Simulation summary

| Crystal | Symmetry | Theory | Result |
|---|---|---|---|
| monoclinic Ti<sub>8</sub>BiSb<sub>2</sub> | C2/m | r²SCAN | resistivity times mean free path along worst axis 77.4 ×10⁻¹⁶ Ω m² |
| hexagonal Cs<sub>3</sub>Mo<sub>2</sub>O<sub>6</sub>F<sub>3</sub> | P6<sub>3</sub>/mmc | r²SCAN | bulk modulus 24 GPa |